amorphous InGaZnO4, O atom (bonded to 1 In and 2 Ga; to 1 In and 3 Ga without the defect; 2.16 Å from the defect) at an O vacancy holding two H (charge +2; as one H on metal and a hydroxyl; the missing O was bonded to 2 Ga and 1 Zn; nearest metals Ga at 2.0 Å, Zn at 2.1 Å, Ga at 2.5 Å, Ga at 3.1 Å and In at 3.4 Å); HSE06 on r2SCAN geometries (remark: such values missed their lab check; a learned potential made the glass); quadrupole coupling C_Q of ¹⁷O -3.38 MHz
amorphous In-Ga-Zn-O (In:Ga:Zn = 2:1:2), O atom (bonded to 2 Ga and 2 Zn; 3.01 Å from the defect) at interstitial H (charge +1; as a hydroxyl; nearest metals In at 2.5 Å, Ga at 2.7 Å, In at 2.7 Å, In at 2.9 Å and Ga at 2.9 Å); DFT-r2SCAN (remark: such values missed their lab check; a learned potential made the glass); quadrupole coupling C_Q of ¹⁷O 3.80 MHz; field-gradient asymmetry η 0.72
amorphous Ga-Zn oxide (Ga:Zn = 2:1), O atom (bonded to 3 Ga; 3.75 Å from the defect) at interstitial H (charge +1; as a hydroxyl; nearest metals Ga at 2.4 Å, Zn at 2.5 Å, Zn at 2.5 Å, Ga at 2.7 Å and Ga at 2.8 Å); LAK on r2SCAN geometries (remark: such values missed their lab check; a learned potential made the glass); quadrupole coupling C_Q of ¹⁷O 5.66 MHz
amorphous Ga-Zn oxide (Ga:Zn = 1:2), O atom (bonded to 1 Ga and 2 Zn at 1.81 to 1.94 Å) (the higher in coupling of 2 such), defect-free, quenched sample 1; LAK on r2SCAN geometries (remark: such values missed their lab check; a learned potential made the glass); quadrupole coupling C_Q of ¹⁷O 4.61 MHz
amorphous In-Ga-Zn-O (In:Ga:Zn = 1:1:2), O atom (bonded to 1 In, 1 Ga and 1 Zn; 3.25 Å from the defect) at an O vacancy (charge +2; the missing O was bonded to 1 In, 1 Ga and 2 Zn; nearest metals Zn at 2.4 Å, In at 2.5 Å, Zn at 2.7 Å, Zn at 2.9 Å and Ga at 3.0 Å); DFT-r2SCAN (remark: such values missed their lab check; a learned potential made the glass; includes a lasting rearrangement of the glass); quadrupole coupling C_Q of ¹⁷O 4.30 MHz; field-gradient asymmetry η 0.34
amorphous In-Ga-Zn-O (In:Ga:Zn = 3:1:2), O atom (bonded to 2 In and 2 Zn; 3.15 Å from the defect) at interstitial H (charge +1; as a hydroxyl; nearest metals Zn at 2.4 Å, In at 2.7 Å, In at 2.7 Å, In at 2.7 Å and Ga at 3.4 Å); DFT-r2SCAN (remark: such values missed their lab check; a learned potential made the glass); quadrupole coupling C_Q of ¹⁷O -1.47 MHz; field-gradient asymmetry η 0.18
amorphous In-Ga-Zn-O (In:Ga:Zn = 10:1:1), O atom (bonded to 3 In and 1 Zn; 2.77 Å from the defect) at an O vacancy holding two H (charge 0; as two H on metals; the missing O was bonded to 3 In and 1 Zn; nearest metals In at 2.1 Å, In at 2.2 Å, Zn at 2.3 Å, In at 3.1 Å and In at 3.2 Å); DFT-r2SCAN (remark: such values missed their lab check; a learned potential made the glass); quadrupole coupling C_Q of ¹⁷O 3.81 MHz; field-gradient asymmetry η 0.71
a-In-Ga-O (cation ratio In:Ga = 1:5), O atom (bonded to 3 Ga at 1.86 to 2.10 Å), quenched, defect-free, sample ID 2; DFT-r2SCAN (remark: such values missed their lab check; a learned potential made the glass); quadrupole coupling C_Q of ¹⁷O 5.35 MHz; field-gradient asymmetry η 0.69
amorphous Ga-Zn oxide (Ga:Zn = 1:1), O atom (bonded to 2 Ga and 1 Zn; 3.41 Å from the defect) at an O vacancy holding one H (charge +1; as H on metal; the missing O was bonded to 2 Ga and 2 Zn; nearest metals Zn at 1.6 Å, Zn at 1.9 Å, Ga at 3.1 Å, Zn at 3.1 Å and Ga at 3.2 Å); HSE06 on r2SCAN geometries (remark: such values missed their lab check; a learned potential made the glass; includes a lasting rearrangement of the glass); quadrupole coupling C_Q of ¹⁷O 5.33 MHz
amorphous In-Ga-Zn oxide (In:Ga:Zn = 5:1:3), O atom (bonded to 1 In and 2 Ga; 2.95 Å from the defect) at an O vacancy holding one H (charge -1; as H on metal; the missing O was bonded to 2 In, 1 Ga and 1 Zn; nearest metals Ga at 2.0 Å, In at 2.2 Å, In at 2.2 Å, Zn at 2.3 Å and In at 3.4 Å); DFT-r2SCAN (remark: such values missed their lab check; a learned potential made the glass; it may ionize in a larger cell; metals trap two of the electrons, and in HSE06 such forms are almost never as stable as charge +1); quadrupole coupling C_Q of ¹⁷O 5.55 MHz; field-gradient asymmetry η 0.61
amorphous In-Ga-Zn-O (In:Ga:Zn = 4:2:3), O atom (bonded to 1 In, 1 Ga and 2 Zn at 1.91 to 2.33 Å), quenched, defect-free, sample ID 4; LAK on r2SCAN geometries (remark: such values missed their lab check; a learned potential made the glass; the sign means little, as η is near 1); quadrupole coupling C_Q of ¹⁷O -2.21 MHz
amorphous In-Ga-Zn-O (In:Ga:Zn = 2:1:1), O atom (bonded to 1 Ga and 2 Zn; 3.19 Å from the defect) at interstitial H (charge +1; as a hydroxyl; nearest metals Zn at 2.2 Å, Ga at 2.4 Å, Zn at 2.4 Å, In at 2.6 Å and In at 2.8 Å); DFT-r2SCAN (remark: such values missed their lab check; a learned potential made the glass; the sign means little, as η is near 1); quadrupole coupling C_Q of ¹⁷O 4.49 MHz; field-gradient asymmetry η 0.91
amorphous In-Ga-Zn oxide (In:Ga:Zn = 3:1:1), O atom (bonded to 3 In at 2.09 to 2.15 Å), defect-free, quenched sample 3; LAK on r2SCAN geometries (remark: such values missed their lab check; a learned potential made the glass); quadrupole coupling C_Q of ¹⁷O 3.64 MHz
a-In-Ga-O (cation ratio In:Ga = 1:2), O atom (bonded to 1 In and 2 Ga; 3.47 Å from the defect) at interstitial H (charge -1; as H on metal; nearest metals In at 1.8 Å, Ga at 1.9 Å, Ga at 3.2 Å, In at 3.3 Å and Ga at 3.7 Å); HSE06 on r2SCAN geometries (remark: such values missed their lab check; a learned potential made the glass; usually not the lowest form at this charge); quadrupole coupling C_Q of ¹⁷O 6.73 MHz
amorphous In-Ga-Zn-O (In:Ga:Zn = 2:1:3), O atom (bonded to 1 In, 1 Ga and 2 Zn at 1.87 to 2.45 Å), quenched, defect-free, sample ID 2; r2SCAN with semicore states (remark: such values missed their lab check; a learned potential made the glass; the sign means little, as η is near 1); quadrupole coupling C_Q of ¹⁷O -4.41 MHz
amorphous In-Ga-Zn-O (In:Ga:Zn = 1:3:2), O atom (neighbours Ga at 1.86 Å (which has 4 O), Ga at 1.91 Å (4 O), Zn at 1.98 Å (4 O), Ga at 2.29 Å (6 O); 3.93 Å from the defect) at interstitial H (charge -1; as H on metal; nearest metals In at 1.7 Å, Zn at 1.9 Å, Ga at 2.3 Å, Ga at 2.9 Å and In at 3.3 Å); LAK on r2SCAN geometries (remark: such values missed their lab check; a learned potential made the glass; usually not the lowest form at this charge); quadrupole coupling C_Q of ¹⁷O 3.25 MHz; field-gradient asymmetry η 0.34